| crystal | system | functional | remark | result |
|---|---|---|---|---|
| reaction Ru(Me-amd)2(CO)2* → Ru(CH3NC(CH3)NCH2)(Me-amd)(CO)2* + H* on Ru(0001) precovered with 1.9 Me-amd per nm² | 1.59 nm² cell, Me-amd: N,N'-dimethylacetamidinate | rev-vdW-DF2 | - | C-H distance in the transition state (breaking bond) 1.50 Å; magnitude of the transition state's imaginary frequency (rigid slab) 878 cm-1; net Bader charge on the adsorbate in the transition state -1.32 e; zero-point correction to the forward barrier -0.14 eV |
| the reaction Co(acac)2* → Co(CH3C(O)CHC(CH2)O)(acac)* + H* on Si-terminated CoSi2(111) precovered with 5.4 Cl per nm² | 1.49 nm² cell, acac: acetylacetonate | rev-vdW-DF2 | - | C-H distance in the transition state (breaking bond) 1.45 Å; magnitude of the transition state's imaginary frequency (rigid slab) 927 cm-1; net Bader charge on the adsorbate in the transition state -0.92 e; zero-point correction to the forward barrier -0.13 eV |
| CH3CH2I* → CH2CH2I* + H* on Mo(110) precovered with 1.7 C6H6/nm² | 1.75 nm² of surface per periodic cell | rev-vdW-DF2 | the saddle is mainly another motion than the bond's breaking; a reactant or product has no intact minimum; further bonds break past the saddle | C-H distance in the transition state (breaking bond) 1.17 Å; magnitude of the transition state's imaginary frequency (rigid slab) 23 cm-1; net Bader charge on the adsorbate in the transition state -0.44 e; zero-point correction to the forward barrier -0.07 eV |
| reaction dmap* → CH3N(CH3)CH2C(CH3)O* + H* on Al/Ni-terminated NiAl(110) precovered with 6.4 O per nm² | 0.94 nm² cell, dmap: 1-dimethylamino-2-propoxide | rev-vdW-DF2 | the barrier may be too high, as the path starts above the reactants' lowest state; the surface itself rearranges; the search may have missed a lower arrangement of the layer | C-H distance in the transition state (breaking bond) 2.21 Å; magnitude of the transition state's imaginary frequency (rigid slab) 103 cm-1; net Bader charge on the adsorbate in the transition state -0.64 e; zero-point correction to the forward barrier -0.21 eV |
| dissociation of adsorbed cyclo[C(O)CH2CH2CHCHCH2CH2CH] into cyclo[C(O)CH2CH2CCHCH2CH2CH]* and H* on Pt(111) | - | rev-vdW-DF2 | - | C-H distance in the transition state (breaking bond) 1.57 Å; magnitude of the transition state's imaginary frequency (rigid slab) 761 cm-1; net Bader charge on the adsorbate in the transition state -0.05 e; zero-point correction to the forward barrier -0.15 eV |
| reaction Co(acac)2* → Co(CH3C(O)CHC(CH2)O)(acac)* + H* on Co/Si-terminated CoSi(100) precovered with 5.1 CH3 per nm² | 1.56 nm² cell, acac: acetylacetonate | rev-vdW-DF2 | - | C-H distance in the transition state (breaking bond) 1.53 Å; magnitude of the transition state's imaginary frequency (rigid slab) 935 cm-1; net Bader charge on the adsorbate in the transition state -0.54 e; zero-point correction to the forward barrier -0.13 eV |
| reaction of adsorbed cyclo[CH(O)CHCHCHCHCH] with adsorbed O to adsorbed cyclo[CCHCH(O)CHCHCH] and OH on W(110) | - | rev-vdW-DF2 | - | C-H distance in the transition state (breaking bond) 1.62 Å; H-O distance in the transition state (forming bond) 1.22 Å; magnitude of the transition state's imaginary frequency (rigid slab) 1469 cm-1; net Bader charge on the adsorbate in the transition state -2.70 e; zero-point correction to the forward barrier -0.15 eV |
| the reaction CHCF2* → CCF2* + H* on Rh(100) | - | rev-vdW-DF2 | - | C-H distance in the transition state (breaking bond) 1.45 Å; magnitude of the transition state's imaginary frequency (rigid slab) 688 cm-1; net Bader charge on the adsorbate in the transition state -0.50 e; zero-point correction to the forward barrier -0.15 eV |
| splitting of chemisorbed CH2NH2 into adsorbed CHNH2 and a hydrogen adatom on Si-terminated Mo5Si3(110) | - | rev-vdW-DF2 | - | C-H distance in the transition state (breaking bond) 1.77 Å; magnitude of the transition state's imaginary frequency (rigid slab) 755 cm-1; net Bader charge on the adsorbate in the transition state -0.79 e; zero-point correction to the forward barrier -0.16 eV |
| reaction cod* → cyclo[CH2CH2CHCHCH2CHCHCH]* + H* on Al/Cu-terminated η2-CuAl(001) (axes b < c < a) | cod: 1,5-cyclooctadiene | rev-vdW-DF2 | - | C-H distance in the transition state (breaking bond) 1.81 Å; magnitude of the transition state's imaginary frequency (rigid slab) 250 cm-1; net Bader charge on the adsorbate in the transition state -1.89 e; zero-point correction to the forward barrier -0.18 eV |
| the reaction CH3CH* → CH3C* + H* on Hf/N-terminated HfN(100) | - | rev-vdW-DF2 | - | C-H distance in the transition state (breaking bond) 1.73 Å; magnitude of the transition state's imaginary frequency (rigid slab) 815 cm-1; net Bader charge on the adsorbate in the transition state -0.59 e; zero-point correction to the forward barrier -0.10 eV |
| CH3N(C)CH2CHCH2* → CH3N(C)CH2CCH2* + H* on Ni(111) | - | rev-vdW-DF2 | - | C-H distance in the transition state (breaking bond) 1.66 Å; magnitude of the transition state's imaginary frequency (rigid slab) 862 cm-1; net Bader charge on the adsorbate in the transition state -0.60 e; zero-point correction to the forward barrier -0.18 eV |